| Compound | Theory | Remark | ΔG_ads (harmonic approximation, 200 °C, 10 Pa) [eV] | ΔG_ads (harmonic approximation, 300 °C, 10 Pa) [eV] | ΔG_ads (harmonic approximation, 400 °C, 10 Pa) [eV] |
|---|---|---|---|---|---|
| MoF3 surface species on a Mo3Si(110) slab with silicon termination | rev-vdW-DF2 | this method missed its lab check on binding energies | -2.38 | -2.10 | -1.82 |
| N2H4 adsorbed on the Ir (211) facet | r²SCAN+rVV10//rev-vdW-DF2 | the same calculation in rev-vdW-DF2 missed its lab check on binding energies | -1.04 | -0.79 | -0.53 |
| CH2CCO adsorbed on the Rh (111) facet | RPBE//rev-vdW-DF2 | the same calculation in rev-vdW-DF2 missed its lab check on binding energies | -0.71 | -0.43 | -0.16 |
| AlBr2Cl surface species on an Al3Ti(110) slab with aluminum termination | rev-vdW-DF2 | this method missed its lab check on binding energies | -0.83 | -0.57 | -0.31 |